Calculated properties

## Co₂Te₂ClBr [No. 25]
r2SCAN meta-GGA results
calculated band gap: 0.0 eV

## NbVC [No. 12]
DFT (PBEsol) results
calculated band gap: 0.0 eV

## In₂Te [No. 63], (100) surface, 8.7-Å-thick slab
HSE06 hybrid DFT results
calculated band gap: 0.0 eV

## InGa3AlSb5 [Cm], (010) surface, 8.8 Å film
HISS+SOC results
calculated band gap: 1.3 eV